Calculated properties

PBEsol predicts that Al3PAs2 in I-4m2 has a bulk modulus of 77 GPa.